Computed values

With SevenNet-0 (machine-learned potential), we obtain for RbLiH<sub>2</sub>Br<sub>2</sub>Cl<sub>2</sub> (C2, monoclinic) a volume of 27.7 A^3/atom.
With MACE-MPA-0 (machine-learned potential), we obtain for FeCo2Ni9 (P4/mmm) (at 4 GPa) a Voigt–Reuss–Hill shear modulus of 113.1 GPa, an isotropic Young's modulus in the Voigt–Reuss–Hill (VRH) scheme of 293.3 GPa, a stiffness matrix element C11 of 340.0 GPa, a stiffness matrix element C12 of 189.7 GPa, a stiffness matrix element C13 of 190.7 GPa and a stiffness matrix element C33 of 340.9 GPa.
With MS-B86bl, we obtain for FeCo3Ni4 (Immm) a near-Fermi-level density of states (DOS, window half-width ≈ 0.2 eV) of 0.729 states/eV per atom, a spin polarisation of the electronic states near the Fermi level of -61.54 % and a largest local magnetic moment (spin contribution) of 2.842 μB.
With r²SCAN+D3(BJ), we obtain for C<sub>6</sub>H<sub>8</sub>N<sub>2</sub>O<sub>2</sub> (P2<sub>1</sub>/c, monoclinic) (at 6 gigapascals) a lowest q = 0 optical phonon frequency ν<sub>opt</sub> (minus sign if imaginary) of 82.11 cm⁻¹.
With r²SCAN+rVV10, we obtain for Ag<sub>2</sub>Cu<sub>2</sub>Zn (R-3m, rhombohedral) a formation enthalpy of 0.06 eV/atom.
Calculations on VMo2TaSe8 (P3m1) with rev-vdW-DF2 yield a formation enthalpy of -0.71 eV/atom.
Calculations on cubic titanium trialuminide (+0.75% (001) biaxial strain) with LDA yield a near-Fermi-level density of states (DOS, window half-width ≈ 0.2 eV) of 0.602 states/eV per atom and an average v<sub>F</sub> of 5.138 10⁵ m/s.
Calculations on Hg3TeSe2 (Cmc21) (-3% uniaxial strain along [001]) with Stillinger-Weber (force field) yield a volume of 29.5 A^3/atom.